First-principles data

According to r2SCAN + SOC, TlCaMnCl5 (C2/c) has an orbital moment μL of Mn for spins parallel to [1 0 −0.06] of 0.005 μB and a Mn orbital moment for magnetization along the b axis of 0.005 μB.
At the r2SCAN with HSE06 band edges level, Cl at the O position in barium metaniobate (Pbam) (lattice site 4h, frac. coords 0.2 0.54 0.5, in the growth limit where the defect forms most readily) (remark: further charges may be stable) shows an energy of defect formation with the Fermi level at the gap centre of 0.54 eV.
According to r2SCAN, NbRuPdPt (Pmmm) has a Nb-site field-gradient asymmetry parameter of 0.18.
According to r2SCAN, Yb3Si5 on an InGaAs2 (110) substrate has a specific interfacial energy of -0.17 J/m^2.
According to r2SCAN+rVV10, C24H16HgMn2N4S6Sb2 (P-1) has a Hg quadrupolar coupling magnitude of 622 MHz and a frequency of the uppermost Hg NQR line of 312 MHz.
At the r2SCAN level, Fe82P13Zr5 amorphous alloy (remark: a learned potential made the glass; the density missed its lab check) shows a Young's modulus of 131.146 GPa, a mean coordination by solid-angle shells of 12.454 and a mean bond length by solid-angle shells of 2.611 Å.
At the r2SCAN + SOC level, Sc4MgCo3 (P4/mmm) shows a MAE/V of -0.032 MJ/m³ and an E_MAE of -0.0094 meV per magnetic atom.
According to HSE06 + SOC, AuSb2S2 (P21/m) has an undoped Seebeck coefficient at 600 K of 4 μV K⁻¹.
At the r2SCAN + SOC level, holes in natroxalate (sodium ethanedioate) (remark: The holes are so heavy that they may hop rather than move in bands, which the calculation assumes) shows a maximum PF/τ at 600 K of 22 ×10¹⁰ W/(m K² s) and a maximum PF/τ at 900 K of 19 ×10¹⁰ W/(m K² s).
According to r2SCAN+rVV10, Sb (0001)/B-terminated aluminium diboride-type HfB2 (0001) has an adhesion work (no more than twice the surface energy of the metal) of 0.42 J/m^2.
According to r2SCAN + SOC, Bi4As2S3 (P-3m1) (remark: The undoped crystal's own electrons and holes change the coefficient by 10 μV/K or more up to 10¹⁹ per cm³ at 300 K, up to 10²⁰ at 600 K and up to 10²⁰ at 900 K, and the second set's often at heavier doping and lower temperature too. Those values hang on the gap, and on giving electrons and holes the same relaxation time. r2SCAN usually makes a gap too narrow. HSE06 gives these bands a gap of 0.10 eV) has an undoped Seebeck coefficient at 600 K of 45 μV K⁻¹ and an undoped Seebeck coefficient at 900 K of 28 μV K⁻¹.
According to DD-RSH-CAM, a H interstitial in chalcopyrite CuBSe2 (I-42d) has a trap level Et − Ev (1+/1-) of 0.67 eV and a trap depth Ec − Et (1+/1-) of 1.98 eV.